DFT (PBEsol) run on monoclinic Be2Sn2P3Sb in C2 finished: elastic Debye temperature = 372.1 K
r2SCAN+D3(BJ) run on rhombohedral KNaBeGeCl6 in R3 finished: calculated smallest direct gap = 4.779 eV
EAM (force field) run on tetragonal Co-Pt-Pd compound Co3Pt2Pd5 in P4/mmm finished: shear modulus (Hill average) = 66.63 GPa, Young's modulus (Hill average) = 182.0 GPa, elastic constant C11 = 336.4 GPa, elastic constant C12 = 152.9 GPa, elastic constant C13 = 198.9 GPa, elastic constant C33 = 264.8 GPa
rev-vdW-DF2 run on orthorhombic N2O in Pnma, +3.38% shear strain between [001] and [100] finished: energy relative to the unstrained cell = 0.224 meV/atom, shear stress = 0.133 GPa
hybrid DFT (HSE06) run on rhombohedral Cd3ZnS2Te2 in R3m, +1% biaxial strain in the (0001) plane, other dimensions held finished: calculated band gap = 0.96 eV
MACE-MPA-0 (machine-learned potential) run on rhombohedral lanthanum aluminum gallium oxide (LaAlGa2O6) in R-3 finished: elastic constant C44 = 39.68 GPa, Poisson's ratio (Hill average) = 0.316, longitudinal speed of sound in a polycrystal = 6.394 km/s, transverse speed of sound in a polycrystal = 3.319 km/s, elastic Debye temperature = 473.2 K
DFT (LDA) run on tetragonal niobium oxide (NbO2) in I41/amd, -1.5% biaxial strain in the (001) plane finished: density of states within about 0.2 eV of the Fermi level = 0.226 states/eV per atom
DFT (PBEsol) run on monoclinic Ti2Pt2SiGe in P21/m, at 8 GPa (remark: doubtful: the average over energy may be far from the value at the Fermi level itself, and can even change the other way) finished: density of states within about 0.4 eV of the Fermi level = 0.411 states/eV per atom